First-principles data

Formula  Symmetry  System  Theory  Remark  Mean phonon-defect scattering rate (1.5 THz) [ns⁻¹]  Mean phonon-defect scattering rate (2 THz) [ns⁻¹]  Mean phonon-defect scattering rate (3 THz) [ns⁻¹]  Mean phonon-defect scattering rate (4 THz) [ns⁻¹]  Mean phonon-defect scattering rate (6 THz) [ns⁻¹]  Mean phonon-defect scattering rate (8 THz) [ns⁻¹]
rutile SnO2  P42/mnm  Ni on Sn's site, neutral, 1e20 defects/cm³  HSE06 (partly with r²SCAN force constants) + T-matrix and Boltzmann transport  the same calculation in r2SCAN missed its lab check  0.56  1.8  18  52  82  78